Calculated properties

[RPBE] chlorine occupying aluminum sites at a Σ7 (321)/[-111] symmetrical tilt boundary in RuAl with the CsCl structure, 1.0 solute atoms per nm² (remark: not checked against measurements): segregation energy from the same sort of site in bulk RuAl (negative if bound) (most stable site) = -1.06 eV